Formula  Symmetry  Case  Functional  Remark  Highest optical phonon frequency at Γ [cm-1]
Hf5Pt3  P-4m2  +3% uniaxial strain along [001]  PET-MAD-S 1.6 (machine-learned potential)  without LO-TO splitting  228
Ru3Hf5  No. 123  -  r2SCAN meta-GGA  without LO-TO splitting  209
MgCd3S2Te2  Pm  -  PET-OMAD-S (machine-learned potential)  without LO-TO splitting  337
diyttrium triselenide  No. 70  at the lattice parameters of Y2S3  MACE-MPA-0 (machine-learned potential)  without LO-TO splitting  230
dibarium germanate  No. 139  uniaxial [001] strain of -1%  HISS  without LO-TO splitting  586
MnCa2N2  No. 12  -  DFT (PBEsol)  without LO-TO splitting  699
ZrHf2N  No. 65  +2.4% [010] uniaxial strain, lateral dimensions fixed  HSE06 hybrid DFT  without LO-TO splitting  619
YLiS2  No. 141  -  DFT (PBEsol)  without LO-TO splitting  293
In4SbPBi2  I-4  +3% biaxial strain in the (001) plane, other dimensions held  DFT (PBEsol)  without LO-TO splitting  262
YPd5Sb  P4/mmm  -  HSE06 hybrid DFT  without LO-TO splitting  213
Al6IrLa  No. 123  -  r2SCAN meta-GGA  without LO-TO splitting  421
Al2ZnW  No. 119  -  LDA+SOC  without LO-TO splitting  367
ordered Mg0.2Zn0.8O  No. 119  -  MACE-MPA-0 (machine-learned potential)  without LO-TO splitting  564
YLa2Sc  No. 123  -  DFT (PBEsol)  without LO-TO splitting  154
BaPdZn2  R-3m  +3.6% biaxial strain in the (0001) plane  DFT (PBEsol)  without LO-TO splitting  144
PtCuRu2O8  No. 71  -1.5% (100) biaxial strain, out-of-plane dimension fixed  DFT (PBEsol)  without LO-TO splitting  775